r²SCAN+rVV10 run on Au1 Ge1 Li2 (F-43m, no. 216), neutral missing Au atom (VAu), supercell size: 32 atoms finished: density of states within about 0.4 eV of the Fermi level = 0.266 states/eV per atom
r²SCAN run on Cs4 O4 Pt1 (C2/m, no. 12), (010)-oriented surface, d_slab = 13.2 Å finished: mean distance to the nearest neighbour = 2.339 Å, distance between the film's outermost nuclei = 12.35 Å, shortest distance between two atoms = 1.877 Å
r²SCAN+rVV10 run on Ni4 Pd1 S8 (F-43m, no. 216), (001)-oriented surface, d_slab = 4.7 Å finished: surface energy = 0.5 J/m²
HSE run on Br1 I1 Li2 (Cm, no. 8) finished: formation energy = -1.6 eV per atom
DFT-LDA run on LaHg2Tl (Fm-3m), neutral La-on-Hg antisite, 32-atom cell finished: density of states within about 0.4 eV of the Fermi level = 0.529 states/eV per atom
GGA-PBEsol run on Mg3BN3 (P4/mmm), P substituting for B, 1 in 8 (remark: doubtful) finished: substitution energy = 1.8 eV
r²SCAN run on Co3 Pd1 Si4 Zr2 (C222, no. 21) finished: formation energy = -0.7 eV per atom
r²SCAN run on Au8 Pd1 (I4/mmm, no. 139), (110)-oriented surface, d_slab = 6.1 Å (remark: doubtful) finished: work function = 5.1 eV
r²SCAN run on In4 La3 Y1 (P4/mmm, no. 123), Cd substituting for In (CdIn) (8-fold site), 1 out of 16 finished: substitution energy = 0.4 eV
HSE run on Ir5 Rh3 (Cmmm, no. 65), neutral missing Rh atom (VRh) (next to 8 Ir and 4 Rh), Ir-rich environment, 32 atoms per supercell (remark: doubtful: it includes the strain energy of another functional's geometry) finished: formation energy = 2.0 eV
MACE-MPA-0 (machine-learned potential) run on S2 Zr5 (C2/c, no. 15) (remark: doubtful: it relaxed to a cell whose proportions differ from the given one's by over 8%) finished: volume = 20 Å³ per atom
r²SCAN run on Cr3 Mo1 V4 (Pmmm, no. 47) finished: density of states within about 0.4 eV of the Fermi level = 0.959 states/eV per atom
SevenNet-0 (machine-learned potential) run on O8 Pb3 Sn3 (Pm, no. 6) (remark: doubtful: it relaxed to a cell whose proportions differ from the given one's by over 8%) finished: volume = 17 Å³ per atom
HSE run on In3 La3 Rh1 Si2 (P31m, no. 157), neutral missing Si atom (VSi), supercell size: 27 atoms finished: density of states within about 0.4 eV of the Fermi level = 0.378 states/eV per atom
vdW-DF2 run on Hf2VPd2Ni2As4 (Pm), In substituting for Pd (10-fold site), 1 in 6 finished: density of states within about 0.4 eV of the Fermi level = 0.492 states/eV per atom, spin polarisation near the Fermi level = 21.85 %, net spin moment of the cell = 4.339 μB, largest spin moment on one atom = 1.522 μB
r²SCAN run on Ag8 Ge1 (I4/mmm, no. 139), (100)-oriented surface, d_slab = 17.2 Å finished: mean distance to the nearest neighbour = 2.836 Å, distance between the film's outermost nuclei = 15.76 Å, shortest distance between two atoms = 2.733 Å
r²SCAN+rVV10 run on Ga3 N1 P2 (Imm2, no. 44) finished: formation energy = -0.4 eV per atom
r²SCAN+rVV10 run on Cr3 Cu2 S8 Sb1 (R-3m, no. 166), neutral antisite S on the Cu sublattice (SCu), pure-element reservoirs, 28-atom supercell (remark: doubtful: it includes the strain energy of another functional's geometry) finished: formation energy = 2.8 eV
optB88-vdW run on PtCu3 (Pm-3m) finished: density of states within about 0.4 eV of the Fermi level = 0.481 states/eV per atom
GGA-PBEsol run on Rh2 Sn1 Y1 (I4/mmm, no. 139) finished: elastic Debye temperature = 307.1 K
rev-vdW-DF2 run on C4 Nb2 Ta1 Ti1 (P4/mmm, no. 123), Mo substituting for Ta (MoTa), 1 out of 4 finished: density of states within about 0.4 eV of the Fermi level = 0.352 states/eV per atom
GGA-PBEsol run on Ni1 O3 Pt1 (R-3, no. 148) (remark: not the ground state) finished: largest spin moment on one atom = 1.470 μB
GGA-PBEsol run on As1 F6 H2 Li1 O1 (Imma, no. 74), Mn substituting for Li (MnLi), 1 out of 4 finished: computed gap between filled and empty levels = 0.274 eV
HSE run on CuGaAl (P4/nmm), (100) surface, 4.1 Å film (remark: doubtful) finished: work function = 4.5 eV